Calculated properties

r2SCAN meta-GGA run on ZrFeSi (Pnma) finished: compression modulus = 152 GPa